DFT results

When the surface dissociation step C2H5* + * → CH3CH* + H* on Co/Si-terminated CoSi2(110) is calculated with RPBE//rev-vdW-DF2, the activation barrier from the adsorbed reactant is 0.63 eV.
When the reaction W(C2H4)* → W* + C2H4* on W(110) is calculated with rev-vdW-DF2 (remark: this method missed its lab check), the activation barrier from the adsorbed reactant is 0.40 eV.